Calculated properties

Ge5Si3 (P3m1), +3% biaxial strain in the (0001) plane by GFN1-xTB (tight binding) -> cell volume per atom 24.5 Å^3/atom
La$_3$Si$_2$ (P4/mbm), 4 GPa by r²SCAN+D4 -> cell volume per atom 26.3 Å^3/atom